{"formula": "reaction Rh(EtCp)(cod)* + O* → Rh(cyclo[CCH2CH2CHCHCH2CH2CH])(EtCp)* + OH* on Rh(211) precovered with 7.9 O per nm²", "case": "1.78 nm² cell, cod: 1,5-cyclooctadiene", "xc": "r²SCAN+rVV10//rev-vdW-DF2", "remark": "the same calculation in rev-vdW-DF2 missed its lab check on clean surfaces' barriers; the layer rearranges into a higher form than its reference, and a lower one may exist; the barrier may be too high, as the path starts above the reactants' lowest state; the surface itself rearranges; the slab's lower magnetic state isn't used", "activation energy relative to the separately adsorbed reactants [eV]": 1.63}